Simulation summary

Compound, Space group, Functional, "Calculated Eg (G0W0, no excitonic correction) [eV]"
Ca1 O6 Sn1 Ti2, "R3, No. 146", "G₀W₀@r²SCAN, before the exciton", 2.98
Al1 F4 H2 K2 Na1, "I4/mmm, No. 139", "G₀W₀@r²SCAN, before the exciton", 9.97
NaBaTiTaO6, R3m, "G₀W₀@r²SCAN, before the exciton", 3.88
orthorhombic perovskite BaTiO3, -, "G₀W₀@r²SCAN, before the exciton", 4.02